PBEsol gives Zr₂Ni₂ZnGe (Amm2) (+2% uniaxial deformation along [010]) an electronic density of states near the Fermi level (within about 0.4 eV) of 1.029 states/eV per atom and a largest on-site spin moment of 0.001 μ_B.

PBE predicts that Mo₂CuNiAl₈ (P4/mmm) has an electronic density of states near the Fermi level (within about 0.4 eV) of 0.195 states/eV per atom.

PW91 gives Li₂MnTa₃O₈ (R3m) (+3% uniaxial deformation along [0001]) an electronic density of states near the Fermi level (within about 0.4 eV) of 0.281 states/eV per atom, a near-E_F spin polarization of 7.09 % and a largest on-site spin moment of 4.027 μ_B.

PBE predicts that hexagonal pentatantalum trisilicide ((0001) in-plane biaxial strain of +2%, no out-of-plane cell relaxation) has an electronic density of states near the Fermi level (within about 0.4 eV) of 0.669 states/eV per atom, an elastic strain energy of 19.90 meV per atom and a half-trace of the in-plane stress tensor (compression negative) of 9.412 GPa.

LDA predicts that YZr₂Ni₃Al₃ (Imm2) has an electronic density of states near the Fermi level (within about 0.4 eV) of 0.594 states/eV per atom.

PBE predicts that Pt₈GeSi₇ (Cm) (+1% (010) biaxial strain) has an electronic density of states near the Fermi level (within about 0.4 eV) of 0.267 states/eV per atom, an elastic strain energy of 2.260 meV per atom and a half-trace of the in-plane stress tensor (compression negative) of 2.190 GPa.

PBEsol gives Hf₃Al₃C₅ (P6₃/mmc) (-0.5% (0001) biaxial strain) an electronic density of states near the Fermi level (within about 0.4 eV) of 0.082 states/eV per atom, an elastic strain energy of 0.968 meV per atom and a half-trace of the in-plane stress tensor (compression negative) of -2.647 GPa.

rVV10 predicts that BaNi₂PAs (P4mm) (ferromagnetic) (remark: doubtful) has an electronic density of states near the Fermi level (within about 0.4 eV) of 0.667 states/eV per atom and a near-E_F spin polarization of -23.53 %.

r²SCAN+rVV10 predicts that SnCuS₂ (P4mm) (at a pressure of 2 GPa) has an electronic density of states near the Fermi level (within about 0.4 eV) of 0.328 states/eV per atom.

PBE predicts that delta3-molybdenum mononitride (+1.5% uniaxial deformation along [0001]) has an electronic density of states near the Fermi level (within about 0.4 eV) of 0.427 states/eV per atom and a uniaxial stress (tension positive) of 8.823 GPa.

PBE gives HfZrMo₄N₆ (P312) (-0.5% (0001) biaxial strain) an electronic density of states near the Fermi level (within about 0.4 eV) of 0.317 states/eV per atom.

LDA (VWN) predicts that NbW₃S₇Se (P3m1) (+2% uniaxial deformation along [11̄00]) has an electronic density of states near the Fermi level (within about 0.4 eV) of 0.192 states/eV per atom.

PBEsol predicts that NbTi₅O₁₂ (C2/m) ((001) in-plane biaxial strain of -2.4%, no out-of-plane cell relaxation) (remark: doubtful: the average over energy may be far from the value at the Fermi level itself, and can even change the other way) has an electronic density of states near the Fermi level (within about 0.4 eV) of 0.267 states/eV per atom.

PBE+D3(BJ) predicts that Ba2CdSnH8 (P4mm) (-3% biaxial strain in the (001) plane) (remark: doubtful) has an electronic density of states near the Fermi level (within about 0.4 eV) of 0.074 states/eV per atom.

optB88-vdW predicts that ZrTi₆PtSi₈ (Pm) has an electronic density of states near the Fermi level (within about 0.4 eV) of 0.522 states/eV per atom.

r2SCAN gives Hf₂WMo₃N₆ (P3m1) ((0001) in-plane biaxial strain of -2.25%, no out-of-plane cell relaxation) an electronic density of states near the Fermi level (within about 0.4 eV) of 0.319 states/eV per atom, an elastic strain energy of 25.61 meV per atom and a half-trace of the in-plane stress tensor (compression negative) of -18.05 GPa.

WC gives NbV4C3 (P63/mmc) (at 5 GPa) an electronic density of states near the Fermi level (within about 0.4 eV) of 0.616 states/eV per atom.

PBE predicts that Ru5Co (P-3m1) has an electronic density of states near the Fermi level (within about 0.4 eV) of 0.978 states/eV per atom, a near-E_F spin polarization of -5.56 % and a largest on-site spin moment of 1.265 μ_B.

PW91 gives VCo6Ge3Si3 (P6mm) an electronic density of states near the Fermi level (within about 0.4 eV) of 0.732 states/eV per atom, a near-E_F spin polarization of 2.86 % and a largest on-site spin moment of 0.564 μ_B.

PBE+D3(BJ) gives W₃ZrS₄Te₄ (P3m1) an electronic density of states near the Fermi level (within about 0.4 eV) of 0.286 states/eV per atom.

PBEsol predicts that Ti₃VSi₈ (C222) (-1% (001) biaxial strain) has an electronic density of states near the Fermi level (within about 0.4 eV) of 0.300 states/eV per atom, an elastic strain energy of 3.392 meV per atom and a half-trace of the in-plane stress tensor (compression negative) of -4.143 GPa.

PBE predicts that ZrVSe₄ (Pc) has an electronic density of states near the Fermi level (within about 0.4 eV) of 0.360 states/eV per atom, a near-E_F spin polarization of 72.05 % and a largest on-site spin moment of 1.282 μ_B.

r²SCAN+rVV10 predicts that SnGe₄Pb (C2) has an electronic density of states near the Fermi level (within about 0.4 eV) of 0.256 states/eV per atom.

PBE predicts that Pd2Ni2GeSi (P-6) (+3.6% shear strain between [0001] and [1-100]) has an electronic density of states near the Fermi level (within about 0.4 eV) of 0.290 states/eV per atom, an elastic strain energy of 4.751 meV per atom and a shear component of the stress tensor of 3.181 GPa.